1. ZrSnSSe<sub>3</sub> (space group P3m1, trigonal), 2 + 2 superlattice: HSE06@PBE computed VBM–CBM gap 1.05 eV